{"formula": "Ba2HfO2S2", "sg": "I4/mmm, No. 139", "xc": "DFT (r2SCAN)", "average partial charge on barium by Bader partitioning [e]": 1.49, "average partial charge on hafnium by Bader partitioning [e]": 2.53, "average partial charge on oxygen by Bader partitioning [e]": -1.41, "average partial charge on sulfur by Bader partitioning [e]": -1.35}
{"formula": "Ta-Nb-Mo compound TaNbMo3", "sg": "C2/m, No. 12", "xc": "DFT (r2SCAN)", "average partial charge on tantalum by Bader partitioning [e]": 0.40, "average partial charge on niobium by Bader partitioning [e]": 0.47, "average partial charge on molybdenum by Bader partitioning [e]": -0.29}
{"formula": "KAlTe2", "sg": "I4/mcm", "xc": "r2SCAN+rVV10", "average partial charge on potassium by Bader partitioning [e]": 0.80, "average partial charge on aluminum by Bader partitioning [e]": 1.99, "average partial charge on tellurium by Bader partitioning [e]": -1.39}
{"formula": "barium manganese neptunium oxide (BaMnNpO5)", "sg": "C2/c, No. 15", "xc": "r2SCAN+U", "average partial charge on barium by Bader partitioning [e]": 1.63, "average partial charge on manganese by Bader partitioning [e]": 1.53, "average partial charge on neptunium by Bader partitioning [e]": 2.82, "average partial charge on oxygen by Bader partitioning [e]": -1.20}
{"formula": "C4H11GaN2S2", "sg": "P21/c", "xc": "r2SCAN+rVV10", "average partial charge on nitrogen by Bader partitioning [e]": -1.12, "average partial charge on hydrogen by Bader partitioning [e]": 0.16, "average partial charge on gallium by Bader partitioning [e]": 1.31, "average partial charge on carbon by Bader partitioning [e]": 0.30, "average partial charge on sulfur by Bader partitioning [e]": -1.03}
{"formula": "francium titanium arsenide (Fr2TiAs2)", "sg": "Ibam, No. 72", "xc": "r2SCAN+rVV10", "average partial charge on francium by Bader partitioning [e]": 0.73, "average partial charge on titanium by Bader partitioning [e]": 1.50, "average partial charge on arsenic by Bader partitioning [e]": -1.48}
{"formula": "KIn3Cr2O8(OH)6", "sg": "R-3m, No. 166", "xc": "DFT (r2SCAN)", "average partial charge on potassium by Bader partitioning [e]": 0.89, "average partial charge on indium by Bader partitioning [e]": 2.06, "average partial charge on chromium by Bader partitioning [e]": 2.20, "average partial charge on oxygen by Bader partitioning [e]": -1.08, "average partial charge on hydrogen by Bader partitioning [e]": 0.61}
{"formula": "Ta5Au", "sg": "Cmmm", "xc": "DFT (r2SCAN)", "average partial charge on tantalum by Bader partitioning [e]": 0.31, "average partial charge on gold by Bader partitioning [e]": -1.56}
{"formula": "sodium hexafluorobismuthate", "sg": "R-3, No. 148", "xc": "DFT (r2SCAN)", "average partial charge on sodium by Bader partitioning [e]": 0.92, "average partial charge on bismuth by Bader partitioning [e]": 3.04, "average partial charge on fluorine by Bader partitioning [e]": -0.66}
{"formula": "Nb3Br8", "sg": "P-3m1", "xc": "r2SCAN+rVV10", "average partial charge on niobium by Bader partitioning [e]": 1.44, "average partial charge on bromine by Bader partitioning [e]": -0.54}
{"formula": "Rb-Au-Sn compound Rb2Au2Sn", "sg": "C2/c, No. 15", "xc": "DFT (r2SCAN)", "average partial charge on rubidium by Bader partitioning [e]": 0.74, "average partial charge on gold by Bader partitioning [e]": -0.80, "average partial charge on tin by Bader partitioning [e]": 0.13}
{"formula": "V-Cr-Ru compound V2CrRu3", "sg": "Cmmm, No. 65", "xc": "DFT (r2SCAN)", "average partial charge on vanadium by Bader partitioning [e]": 1.14, "average partial charge on chromium by Bader partitioning [e]": 0.78, "average partial charge on ruthenium by Bader partitioning [e]": -1.02}
{"formula": "zirconium silicide (Zr10Si7)", "sg": "P-31m, No. 162", "xc": "DFT (r2SCAN)", "average partial charge on zirconium by Bader partitioning [e]": 1.25, "average partial charge on silicon by Bader partitioning [e]": -1.79}
{"formula": "rubidium metaphosphate", "sg": "Pnma, No. 62", "xc": "DFT (r2SCAN)", "average partial charge on rubidium by Bader partitioning [e]": 0.91, "average partial charge on phosphorus by Bader partitioning [e]": 3.85, "average partial charge on oxygen by Bader partitioning [e]": -1.58}
{"formula": "Hf3NbC2N2", "sg": "R-3m, No. 166", "xc": "DFT (r2SCAN)", "average partial charge on hafnium by Bader partitioning [e]": 2.08, "average partial charge on niobium by Bader partitioning [e]": 1.81, "average partial charge on carbon by Bader partitioning [e]": -2.05, "average partial charge on nitrogen by Bader partitioning [e]": -1.97}
{"formula": "Cs3KTe2O8", "sg": "P-3m1, No. 164", "xc": "DFT (r2SCAN)", "average partial charge on cesium by Bader partitioning [e]": 0.89, "average partial charge on potassium by Bader partitioning [e]": 0.89, "average partial charge on tellurium by Bader partitioning [e]": 3.11, "average partial charge on oxygen by Bader partitioning [e]": -1.22}
{"formula": "C14H20MnN2O14", "sg": "P-1, No. 2", "xc": "r2SCAN+U+rVV10", "average partial charge on nitrogen by Bader partitioning [e]": 0.35, "average partial charge on hydrogen by Bader partitioning [e]": 0.43, "average partial charge on manganese by Bader partitioning [e]": 1.61, "average partial charge on carbon by Bader partitioning [e]": 0.28, "average partial charge on oxygen by Bader partitioning [e]": -1.06}
{"formula": "Co2Ni4Cu", "sg": "R-3m", "xc": "DFT (r2SCAN)", "average partial charge on cobalt by Bader partitioning [e]": 0.13, "average partial charge on nickel by Bader partitioning [e]": -0.07, "average partial charge on copper by Bader partitioning [e]": 0.01}
{"formula": "Ti-Ni-Au-Al compound TiNiAuAl", "sg": "F-43m, No. 216", "xc": "DFT (r2SCAN)", "average partial charge on titanium by Bader partitioning [e]": 1.47, "average partial charge on nickel by Bader partitioning [e]": -0.94, "average partial charge on gold by Bader partitioning [e]": -2.12, "average partial charge on aluminum by Bader partitioning [e]": 1.58}
{"formula": "La4AuAsTe2", "sg": "P2/m, No. 10", "xc": "r2SCAN+rVV10", "average partial charge on lanthanum by Bader partitioning [e]": 1.57, "average partial charge on gold by Bader partitioning [e]": -1.75, "average partial charge on arsenic by Bader partitioning [e]": -1.80, "average partial charge on tellurium by Bader partitioning [e]": -1.36}
{"formula": "TiCu2Ga3", "sg": "Cmmm", "xc": "DFT (r2SCAN)", "average partial charge on titanium by Bader partitioning [e]": 1.23, "average partial charge on copper by Bader partitioning [e]": -0.27, "average partial charge on gallium by Bader partitioning [e]": -0.23}
{"formula": "Ca3Mg4Ga4", "sg": "Immm", "xc": "DFT (r2SCAN)", "average partial charge on calcium by Bader partitioning [e]": 1.34, "average partial charge on magnesium by Bader partitioning [e]": 1.34, "average partial charge on gallium by Bader partitioning [e]": -2.35}
{"formula": "cubic rubidium hexafluorotitanate", "xc": "DFT (r2SCAN)", "average partial charge on rubidium by Bader partitioning [e]": 0.93, "average partial charge on titanium by Bader partitioning [e]": 2.52, "average partial charge on fluorine by Bader partitioning [e]": -0.73}
{"formula": "MgTa2B6", "sg": "P6/mmm", "xc": "DFT (r2SCAN)", "average partial charge on magnesium by Bader partitioning [e]": 1.70, "average partial charge on tantalum by Bader partitioning [e]": 1.55, "average partial charge on boron by Bader partitioning [e]": -0.80}